Simulation summary

Crystal, Symmetry, Functional, Result
BaAg2SiF8, "P2/m, monoclinic", r2SCAN, mean Bader charge on silver atoms 0.80 e; mean Bader charge on barium atoms 1.73 e; mean Bader charge on silicon atoms 3.41 e; mean Bader charge on fluorine atoms -0.84 e
Au4In2SnSb, "Fmmm, orthorhombic", r2SCAN, mean Bader charge on gold atoms -0.72 e; mean Bader charge on indium atoms 0.78 e; mean Bader charge on tin atoms 0.79 e; mean Bader charge on antimony atoms 0.52 e
TiTa2S4, "C2/m, monoclinic", r2SCAN, mean Bader charge on titanium atoms 1.57 e; mean Bader charge on tantalum atoms 1.53 e; mean Bader charge on sulfur atoms -1.16 e
YNiZn2, Cmcm, r2SCAN, mean Bader charge on yttrium atoms 1.60 e; mean Bader charge on nickel atoms -0.87 e; mean Bader charge on zinc atoms -0.37 e
Rb2CaH4, I4/mmm, r2SCAN, mean Bader charge on rubidium atoms 0.79 e; mean Bader charge on calcium atoms 1.50 e; mean Bader charge on hydrogen atoms -0.77 e
Nb4RuIr3, "Pmmm, orthorhombic", r2SCAN, mean Bader charge on niobium atoms 1.19 e; mean Bader charge on ruthenium atoms -0.80 e; mean Bader charge on iridium atoms -1.33 e
Y6Au2Zn, Immm, r2SCAN, mean Bader charge on yttrium atoms 1.14 e; mean Bader charge on gold atoms -2.28 e; mean Bader charge on zinc atoms -2.28 e
Fe2Mo3O12 (ferric molybdate), "P-1, triclinic", r2SCAN+U, mean Bader charge on iron atoms 2.02 e; mean Bader charge on molybdenum atoms 2.81 e; mean Bader charge on oxygen atoms -1.04 e
Sc4Cu3In, "R-3m, rhombohedral", r2SCAN, mean Bader charge on scandium atoms 1.47 e; mean Bader charge on copper atoms -1.51 e; mean Bader charge on indium atoms -1.37 e
Ba8Au3, "R-3, rhombohedral", r2SCAN, mean Bader charge on barium atoms 0.77 e; mean Bader charge on gold atoms -2.04 e
Mg2Pd4Ag3, "C2/m, monoclinic", r2SCAN, mean Bader charge on magnesium atoms 1.60 e; mean Bader charge on palladium atoms -0.64 e; mean Bader charge on silver atoms -0.22 e
HfZr3, "Pmm2, orthorhombic", r2SCAN, mean Bader charge on hafnium atoms -0.50 e; mean Bader charge on zirconium atoms 0.17 e
Sc2HfCo2, "Cmmm, orthorhombic", r2SCAN, mean Bader charge on scandium atoms 1.06 e; mean Bader charge on hafnium atoms 1.37 e; mean Bader charge on cobalt atoms -1.75 e
CeNi5, "P6/mmm, hexagonal", r2SCAN, mean Bader charge on cerium atoms 1.46 e; mean Bader charge on nickel atoms -0.29 e
La5Sn3O, "I4/mcm, tetragonal", r2SCAN, mean Bader charge on lanthanum atoms 1.40 e; mean Bader charge on tin atoms -1.87 e; mean Bader charge on oxygen atoms -1.40 e
K3InCl6, "P21/c, monoclinic", r2SCAN+rVV10, mean Bader charge on potassium atoms 0.87 e; mean Bader charge on indium atoms 1.75 e; mean Bader charge on chlorine atoms -0.73 e
Y2Pd3, "Immm, orthorhombic", r2SCAN, mean Bader charge on yttrium atoms 1.72 e; mean Bader charge on palladium atoms -1.14 e
RbMnZrS3, "Cmcm, orthorhombic", r2SCAN, mean Bader charge on rubidium atoms 0.83 e; mean Bader charge on manganese atoms 1.02 e; mean Bader charge on zirconium atoms 1.99 e; mean Bader charge on sulfur atoms -1.28 e
La2Au4Al3Sn, "P-4m2, tetragonal", r2SCAN, mean Bader charge on lanthanum atoms 1.61 e; mean Bader charge on gold atoms -2.00 e; mean Bader charge on aluminum atoms 1.52 e; mean Bader charge on tin atoms 0.21 e
Sr3CaMn2FeO10, I4mm, r2SCAN+U, mean Bader charge on strontium atoms 1.61 e; mean Bader charge on calcium atoms 1.60 e; mean Bader charge on manganese atoms 2.00 e; mean Bader charge on iron atoms 1.97 e; mean Bader charge on oxygen atoms -1.24 e
La3PTe2, "Immm, orthorhombic", r2SCAN+rVV10, mean Bader charge on lanthanum atoms 1.56 e; mean Bader charge on phosphorus atoms -1.91 e; mean Bader charge on tellurium atoms -1.38 e
SrNi2Al3, Cmcm, r2SCAN, mean Bader charge on strontium atoms 1.26 e; mean Bader charge on nickel atoms -2.23 e; mean Bader charge on aluminum atoms 1.07 e
BaMgIrZn2, "P4/mmm, tetragonal", r2SCAN, mean Bader charge on barium atoms 1.23 e; mean Bader charge on magnesium atoms 1.30 e; mean Bader charge on iridium atoms -2.42 e; mean Bader charge on zinc atoms -0.05 e
Hf3Cu2Ge3, "Cmcm, orthorhombic", r2SCAN, mean Bader charge on hafnium atoms 1.41 e; mean Bader charge on copper atoms -0.51 e; mean Bader charge on germanium atoms -1.07 e
C28H22Br4O4, "P-1, triclinic", r2SCAN+rVV10, mean Bader charge on carbon atoms 0.10 e; mean Bader charge on hydrogen atoms 0.10 e; mean Bader charge on oxygen atoms -1.22 e; mean Bader charge on bromine atoms -0.06 e
La6Ir2Te3Se, "C2/m, monoclinic", r2SCAN+rVV10, mean Bader charge on lanthanum atoms 1.54 e; mean Bader charge on iridium atoms -1.99 e; mean Bader charge on tellurium atoms -1.29 e; mean Bader charge on selenium atoms -1.39 e
CsRbBeI4, "P21/m, monoclinic", r2SCAN+rVV10, mean Bader charge on cesium atoms 0.84 e; mean Bader charge on rubidium atoms 0.83 e; mean Bader charge on beryllium atoms 1.62 e; mean Bader charge on iodine atoms -0.82 e
La4Ag3In, R-3m, r2SCAN, mean Bader charge on lanthanum atoms 1.29 e; mean Bader charge on silver atoms -1.28 e; mean Bader charge on indium atoms -1.29 e
SrSnS3, Pnma, r2SCAN, mean Bader charge on strontium atoms 1.56 e; mean Bader charge on tin atoms 1.68 e; mean Bader charge on sulfur atoms -1.08 e
YHfGe, I4/mmm, r2SCAN, mean Bader charge on yttrium atoms 1.54 e; mean Bader charge on hafnium atoms 0.64 e; mean Bader charge on germanium atoms -2.17 e
Mg3In13, "P4/mmm, tetragonal", r2SCAN, mean Bader charge on magnesium atoms 1.43 e; mean Bader charge on indium atoms -0.33 e
Sc4PdInAl2, "R-3m, rhombohedral", r2SCAN, mean Bader charge on scandium atoms 1.42 e; mean Bader charge on palladium atoms -1.92 e; mean Bader charge on indium atoms -1.35 e; mean Bader charge on aluminum atoms -1.21 e